First-principles data

[transition-state theory on r²SCAN+rVV10] amorphous GeO2, one NH3 molecule, at one cell's bottleneck, in a ring of 7 Ge and 7 O atoms, centred 1.79 Å from the nearest atom of the undisturbed glass, closest contact H to O 1.69 Å (remark: not checked against measurements; a learned potential made the glass; a lower path may be missing; uncertain by an order of magnitude or more; a real film may be far more permeable): decadic logarithm of the gas permeability coefficient in mol·m⁻¹·s⁻¹·Pa⁻¹ for that cell at infinite dilution and 200 °C = -19.2, decadic logarithm of the gas permeability coefficient in mol·m⁻¹·s⁻¹·Pa⁻¹ for that cell at infinite dilution and 400 °C = -18.3